{"formula": "zinc-blende GaP", "sg": "#216", "case": "pair made of a N-for-P substitution and an O-for-P substitution, net charge -1 e", "xc": "DFT (r2SCAN)", "remark": "such values missed their lab check, which had only other elements; one k-point can split like atoms by about 0.3 eV", "initial-state P 2p binding-energy shift from the perfect crystal (one atom 4.6 Å from the defect's centre) [eV]": -0.73, "initial-state P 2p binding-energy shift from the perfect crystal (one atom 4.9 Å from the defect's centre, the lower in value of 2 sorts there) [eV]": -0.34, "initial-state P 2p binding-energy shift from the perfect crystal (one atom 4.9 Å from the defect's centre, the higher in value of 2 sorts there) [eV]": -0.20, "initial-state P 2p binding-energy shift from the perfect crystal (one atom 5.1 Å from the defect's centre) [eV]": -0.20, "initial-state Ga 2p binding-energy shift from the perfect crystal (one atom 5.2 Å from the defect's centre) [eV]": -0.42, "initial-state Ga 2p binding-energy shift from the perfect crystal (one atom 5.3 Å from the defect's centre) [eV]": -0.41}